According to transition-state theory on rev-vdW-DF2//r2SCAN+rVV10, the etch step (*Si)SiF3 + HF(g) → *SiH + SiF4(g) (HF breaking the last Si-Si back bond; once the site has reacted with 2 HF) on Si(100)-(2×1), with one H on each dimer atom (1.18 nm² cell) (remark: r2SCAN+rVV10 missed its lab check on barriers) has a log10 of the rate of crossing the barrier in s⁻¹ (from the gas at 1 Torr, per free site, 25 °C) of -17.2, a log10 of the rate of crossing the barrier in s⁻¹ (from the gas at 1 Torr, per free site, 250 °C) of -8.8, a log10 of the rate of crossing the barrier in s⁻¹ (from the gas at 1 Torr, per free site, 600 °C) of -4.2, a log10 of the rate constant of crossing the barrier in s⁻¹ (from the adsorbed state, 25 °C) of -10.8 and a log10 of the rate constant of crossing the barrier in s⁻¹ (from the adsorbed state, 250 °C) of -1.2.